DFT results

[r2SCAN meta-GGA] Ga5Ti4V (space group P4/mmm, no. 123): calculated band gap = 0.00 eV